Calculated properties

| compound | space group | method | result |
|---|---|---|---|
| BaZnTe2O7 | Ama2 | HSE06+D3 | theoretical direct band gap 3.81 eV; theoretical E_g^SOC 3.79 eV; ρ 6.24 g/cc; energy above the convex hull of competing phases -18 meV atom⁻¹ |
| Ba2ZnSi2O7 | C2/c | r2SCAN+rVV10 | modulus of rigidity (G) 36 GPa; Young modulus 96 GPa |
| Pb2Ti3O8 | C2/m | HSE06+D3 | V/N 13.4 Å³/atom |
| In16Ge15RuTe48 | P31m | hybrid DFT (HSE06) | theoretical band-gap energy 0.95 eV |
| MgTiN2 | R-3m | DD-RSH-CAM | offset of the lowest direct gap above the band gap calculated with DD-RSH-CAM 1.39 eV |
| BiSiTe3 | P-31m | the study of doping limits (r2SCAN+rVV10, against HSE06's band edges) | n-type doping limit below the conduction band minimum 0.20 eV; E_F − E_V at the p-type doping limit -0.34 eV |
| Sc4Co3Cu | P4/mmm | r2SCAN+rVV10 | maximum magnetic moment on an individual atom 1.24 μ_B; J_s 0.12 T; absolute spin polarisation at the Fermi level 17 %; lowest energy among non-FM spin configurations, referenced to FM 6 meV per magnetic atom |
| Li2NiSnO4 | P2/m | hybrid DFT (HSE06) | V/N 9.7 Å³/atom |